Simulation summary

CaZn7Ni8O16 (space group R-3m, #166), temperature: 300
functional: r2SCAN+U
remark: without scattering by spins
largest eigenvalue of κ_lat (r2SCAN+U, phonon BTE, T = 300 K): 7.32 W/(m K)
average lattice thermal conductivity of the isotopically pure crystal at 300 K (BTE, r2SCAN+U): 7.25 W/(m K)
a-axis lattice thermal conductivity κ_lat at 300 K (r2SCAN+U, phonon BTE): 7.11 W/(m K)
κ_lat,b (300 K, BTE, r²SCAN+U): 7.11 W/(m K)
c-axis lattice thermal conductivity at 300 K from the Boltzmann transport equation with r2SCAN+U: 7.32 W/(m K)